DFT results

* CsClF in I4/mmm, #139, (110) face, thickness t = 9.0 Å: vdW-DF2 (remark: doubtful: it includes the strain energy of another functional's geometry) γ$_{surf}$ 0.21 J/m^2
* Na2CrO4 in I-42m, (100) surface, 13.8 Å film: DFT (LDA) (remark: doubtful: it includes the strain energy of another functional's geometry) γ$_{surf}$ 0.31 J/m^2
* ZrCoGe in Pnma, (001) surface, 10.7 Å film: HSEsol (remark: doubtful: it includes the strain energy of another functional's geometry) γ$_{surf}$ 2.83 J/m^2
* Ca$_3$N$_2$ in P-3m1, #164, (11-20) face, thickness t = 11.5 Å: HSEsol (remark: doubtful: it includes the strain energy of another functional's geometry) γ$_{surf}$ 1.16 J/m^2